DFT results

Crystal, System, Theory, Remark, Result
clean (0001) facet of Ru, "reaction [C5H7O2]* + Ru(C6H6)(chd) → [C5H7O2]Ru(C6H6)* + chd (Ru(C6H6)(chd) = (benzene)(1,3-cyclohexadiene)ruthenium) at a full inhibitor layer of acetylacetone (enol) (bound by Hacac → C5H7O2* + ½ H2; 2.5 per nm²), 10 Pa gas pressure, 1.57 nm² cell", transition-state theory on optB88-vdW//r2SCAN+rVV10, "not checked against measurements; from a constrained structure, not a true saddle; with estimated vibrations", "log10 of net reaction events per site per second at 150 °C, disregarding competing reactions -22.5; log10 of net reaction events per site per second at 250 °C, disregarding competing reactions -18.4; log10 of net reaction events per site per second at 350 °C, disregarding competing reactions -15.6"
"SiOCH model surface of methylated a-SiO2 (2.8 Si-CH3/nm², 1.4 OH/nm²)", "reaction O-H* + BCl3 → O-BCl2* + HCl, 10 Pa gas pressure, 1.45 nm² cell", transition-state theory on r2SCAN+rVV10, this method missed its lab check on sticking probabilities; one patch of a glass that a learned potential made; the slab may have a lower form, "log10 of net reaction events per site per second at 150 °C, disregarding competing reactions -1.0; log10 of net reaction events per site per second at 250 °C, disregarding competing reactions -0.8; log10 of net reaction events per site per second at 350 °C, disregarding competing reactions -0.6; log10 of net reaction events per site per second at 450 °C, disregarding competing reactions -0.5"
clean (110) facet of Mo, "reaction C2H3O* + H2 → C2H4O + H* at a full inhibitor layer of acetic acid (bound by AcOH → C2H3O* + O* + ½ H2; 3.9 per nm²), 10 Pa gas pressure, 1.54 nm² cell", transition-state theory on rev-vdW-DF2//r2SCAN+rVV10, r2SCAN+rVV10 missed its lab check on layers' densities and losses; the loss may only thin the layer, "log10 of net reaction events per site per second at 150 °C, disregarding competing reactions -4.8; log10 of net reaction events per site per second at 250 °C, disregarding competing reactions -2.5; log10 of net reaction events per site per second at 350 °C, disregarding competing reactions -1.1; log10 of net reaction events per site per second at 450 °C, disregarding competing reactions -0.3"
clean (110) facet of W, "reaction Hf(MeCp)2Me2 → C14H19Hf* + H* (by C-H scission; Hf(MeCp)2Me2 = dimethylbis(methylcyclopentadienyl)hafnium) at a full inhibitor layer of aniline (bound by aniline → C6H6N* + ½ H2; 2.0 per nm²), 10 Pa gas pressure, 1.48 nm² cell", transition-state theory on optB88-vdW//r2SCAN+rVV10, not checked against measurements; an unconfirmed saddle; assumes that the H is carried off; with estimated vibrations, "log10 of net reaction events per site per second at 150 °C, disregarding competing reactions 0.9; log10 of net reaction events per site per second at 250 °C, disregarding competing reactions 0.1; log10 of net reaction events per site per second at 350 °C, disregarding competing reactions -0.4"
a-HfO2 with an OH site density of 6.7 sites/nm², "reaction O-H* + HfCp(NMe2)3 → O-Hf(C5H5)(NMe2)2* + HNMe2 (HfCp(NMe2)3 = (cyclopentadienyl)tris(dimethylamido)hafnium) at a full inhibitor layer of methanethiol (bound by MeSH + OH* → CH3S* + H2O; 3.3 per nm²), less one molecule per cell,, 10 Pa gas pressure, 1.19 nm² cell", transition-state theory on optB88-vdW//r2SCAN+rVV10, not checked against measurements; a spectator ligand has slipped on or left its metal; one patch of a glass that a learned potential made; with estimated vibrations, "log10 of net reaction events per site per second at 150 °C, disregarding competing reactions 4.1; log10 of net reaction events per site per second at 250 °C, disregarding competing reactions 3.7; log10 of net reaction events per site per second at 350 °C, disregarding competing reactions 2.5"
a-Al2O3 with an OH site density of 7.2 sites/nm², "reaction [C5H7O2]* + WCl5 → Cl* + [C5H7O2]WCl4 at a full inhibitor layer of acetylacetone (enol) (bound by Hacac + OH* → C5H7O2* + H2O; 3.6 per nm²), 10 Pa gas pressure, 1.11 nm² cell", transition-state theory on optB88-vdW//r2SCAN+rVV10, "not checked against measurements; from a constrained structure, not a true saddle; one patch of a glass that a learned potential made; the slab has a lower form; the true top may be higher; with estimated vibrations", "log10 of net reaction events per site per second at 250 °C, disregarding competing reactions -22.9; log10 of net reaction events per site per second at 400 °C, disregarding competing reactions -18.0; log10 of net reaction events per site per second at 550 °C, disregarding competing reactions -14.8"
non-crystalline Si3N4 with 4.3 surface NH2 and 4.3 surface NH per square nanometer, "reaction Mo(CO)6 → Mo(CO)5* + CO at a full inhibitor layer of butyltrihydroxysilane (bound by Si(nBu)(OH)3 + NH2* → SiC4H11O3* + NH3; 3.4 per nm²), 10 Pa gas pressure, 1.16 nm² cell", transition-state theory on optB88-vdW//r2SCAN+rVV10, "not checked against measurements; from a constrained structure, not a true saddle; its edge-sharing tetrahedra may be unusually reactive; one patch of a glass that a learned potential made; the final products' energy is unknown; the slab has a lower form; with estimated vibrations", "log10 of net reaction events per site per second at 150 °C, disregarding competing reactions -44.6; log10 of net reaction events per site per second at 250 °C, disregarding competing reactions -36.2; log10 of net reaction events per site per second at 350 °C, disregarding competing reactions -30.4"
pristine TiN(100), "reaction Ru(EtCp)(dmpd) → Ru(EtCp)* + dmpd* (Ru(EtCp)(dmpd) = (2,4-dimethylpentadienyl)(ethylcyclopentadienyl)ruthenium) at a full inhibitor layer of acetylacetone (enol) (bound by Hacac → C5H7O2* + ½ H2; 3.4 per nm²), 10 Pa gas pressure, 1.78 nm² cell", transition-state theory on optB88-vdW//r2SCAN+rVV10, "not checked against measurements; a surface atom is drawn up, over an unknown barrier; from a constrained structure, not a true saddle; its electronic state is in doubt; the final products' energy is unknown; with estimated vibrations", "log10 of net reaction events per site per second at 150 °C, disregarding competing reactions -75.2; log10 of net reaction events per site per second at 250 °C, disregarding competing reactions -61.2; log10 of net reaction events per site per second at 350 °C, disregarding competing reactions -51.6"